| formula | case | method | remark | result |
|---|---|---|---|---|
| Ru(0001), with a quarter layer of O in hcp hollows (2×2) | C atom (bonded to 3 H and C; 5.5 Å above the adsorbate-free surface's top heavy atom; one of 3 alike) of intact adsorbed Si(OEt)4, coverage 0.99 per nm² | r2SCAN on r2SCAN+rVV10 geometries | - | Bader charge of C (ground state) 0.01 e; range of the initial-state C 1s shifts over the like atoms (highest less lowest) 0.16 eV |
| yttrium-doped wurtzite GaN (50% of cation sites) | σ = 0, single SQS configuration, Ga24Y24N48 | r2SCAN+rVV10 | not checked against measurements | static permittivity perpendicular to c (at fixed strain) 13.12; static permittivity along c (at fixed strain) 17.82 |
| CH2OH(ads) → CH2(ads) + OH(ads) on IrSi(011) with Si termination, axes b < a < c | - | harmonic transition-state theory on r2SCAN+rVV10//rev-vdW-DF2 | the same calculation in rev-vdW-DF2 missed its lab check on barriers | log10 of the forward rate constant in s⁻¹ (200 °C) 12.3; log10 of the forward rate constant in s⁻¹ (300 °C) 12.5; log10 of the forward rate constant in s⁻¹ (400 °C) 12.6; log10 of the backward rate constant in s⁻¹ (300 °C, per site at unit coverages) -1.7 |
| twin boundary in MoP (WC-type, twin plane (10-13)) | - | r²SCAN | - | shortest Mo-Mo distance 2.61 Å; shortest Mo-P distance 2.36 Å; shortest P-P distance 2.97 Å |